compound, case, method, remark, result
amorphous 1:3:2 indium-gallium-zinc oxide, "O atom (neighbours Ga at 1.88 Å (which has 4 O), Ga at 2.00 Å (4 O), Zn at 2.12 Å (5 O), In at 2.29 Å (5 O)), undefected host, quenched structure no. 6, broadening width 1 eV, energies corrected to reproduce the experimental peak in ZnO", r2SCAN with a full core hole, not checked against measurements; a learned potential made the glass, "σ_peak (O K-edge absorption, 1st of 2 peaks) 1.12 Mb; O K-edge XANES peak height (absolute cross section, 2nd of 2 peaks) 0.87 Mb"
In-Ga-O in the amorphous phase (In:Ga at. ratio 1:2), "O atom (neighbours Ga at 1.85 Å (which has 4 O), Ga at 1.86 Å (4 O), Ga at 1.96 Å (5 O); 3.0 Å from the defect) at an O vacancy (charge +2; the missing O was bonded to 3 Ga; nearest metals Ga at 2.2 Å, Ga at 2.6 Å, Ga at 2.6 Å, Ga at 3.1 Å and Ga at 3.2 Å), 1 eV broadening applied, energy calibrant: measured ZnO peak", r2SCAN with half a core hole, not checked against measurements; a learned potential made the glass; includes a lasting rearrangement of the glass, "σ_peak (O K-edge absorption, 1st of 2 peaks) 1.20 Mb; O K-edge XANES peak height (absolute cross section, 2nd of 2 peaks) 0.60 Mb"
amorphous Ga-Zn oxide (Ga:Zn = 1:2), "O atom (neighbours Ga at 1.81 Å (which has 4 O), Zn at 1.93 Å (4 O), Zn at 2.02 Å (5 O), Zn at 2.10 Å (5 O)), defect-free, quenched sample 3, 1 eV broadening, energy scale calibrated to ZnO's measured peak", LAK with a full core hole on r2SCAN geometries, not checked against measurements; a learned potential made the glass, "σ_peak (O K-edge absorption, 1st of 4 peaks) 0.89 Mb; O K-edge XANES peak height (absolute cross section, 2nd of 4 peaks) 0.87 Mb; O K-edge NEXAFS cross section at the 3rd of 4 maxima 0.66 Mb; O K-edge XAS peak cross-section (peak 4 of 4) 0.71 Mb"
amorphous 1:4:1 indium-gallium-zinc oxide, "O atom (neighbours Ga at 1.81 Å (which has 4 O), Ga at 1.89 Å (6 O), Zn at 2.05 Å (5 O)), undefected host, quenched structure no. 8, broadening width 1 eV, energies corrected to reproduce the experimental peak in ZnO", LAK with a full core hole on r2SCAN geometries, not checked against measurements; a learned potential made the glass, "σ_peak (O K-edge absorption, 1st of 3 peaks) 1.18 Mb; O K-edge XANES peak height (absolute cross section, 2nd of 3 peaks) 0.69 Mb; O K-edge NEXAFS cross section at the 3rd of 3 maxima 0.49 Mb"
amorphous 2:2:1 indium-gallium-zinc oxide, "mean spectrum of 8 random O atoms, undefected host, quenched structure no. 7, broadening width 1 eV, energies corrected to reproduce the experimental peak in ZnO", r2SCAN with half a core hole, not checked against measurements; a learned potential made the glass, "σ_peak (O K-edge absorption, 1st of 2 peaks) 1.03 Mb; O K-edge XANES peak height (absolute cross section, 2nd of 2 peaks) 0.97 Mb"
amorphous 3:1:1 indium-gallium-zinc oxide, "O atom (neighbours Zn at 1.96 Å (which has 4 O), Zn at 2.05 Å (4 O), In at 2.15 Å (6 O), In at 2.21 Å (6 O)), undefected host, quenched structure no. 5, broadening width 1 eV, energies corrected to reproduce the experimental peak in ZnO", LAK with a full core hole on r2SCAN geometries, not checked against measurements; a learned potential made the glass, "σ_peak (O K-edge absorption, 1st of 2 peaks) 1.01 Mb; O K-edge XANES peak height (absolute cross section, 2nd of 2 peaks) 0.91 Mb"
In-Zn-O in the amorphous phase (In:Zn at. ratio 1:2), "O atom (neighbours Zn at 1.94 Å (which has 4 O), Zn at 1.97 Å (4 O), Zn at 2.00 Å (4 O), In at 2.19 Å (4 O); 3.15 Å from the defect) at an O vacancy (charge 0; the missing O was bonded to 1 In and 3 Zn; nearest metals Zn at 1.6 Å, In at 1.6 Å, Zn at 2.2 Å, Zn at 2.8 Å and In at 3.3 Å), 1 eV broadening applied, energy calibrant: measured ZnO peak", r2SCAN with half a core hole, not checked against measurements; a learned potential made the glass; it may ionize in a larger cell, "σ_peak (O K-edge absorption, 1st of 3 peaks) 1.01 Mb; O K-edge XANES peak height (absolute cross section, 2nd of 3 peaks) 0.89 Mb; O K-edge NEXAFS cross section at the 3rd of 3 maxima 1.05 Mb"
amorphous 1:2:1 indium-gallium-zinc oxide, "O atom (of a hydroxyl; neighbours Ga at 1.99 Å (which has 5 O), Zn at 2.25 Å (4 O), In at 2.28 Å (6 O); H at 1.003 Å; 1.0 Å from the defect) at interstitial H (charge +1; as a hydroxyl; nearest metals Zn at 2.3 Å, In at 2.4 Å, Ga at 2.6 Å, In at 2.6 Å and Ga at 2.8 Å), 1 eV broadening applied, energy calibrant: measured ZnO peak", LAK with a full core hole on r2SCAN geometries, not checked against measurements; a learned potential made the glass, "σ_peak (O K-edge absorption, 1st of 3 peaks) 1.13 Mb; O K-edge XANES peak height (absolute cross section, 2nd of 3 peaks) 1.33 Mb; O K-edge NEXAFS cross section at the 3rd of 3 maxima 0.46 Mb"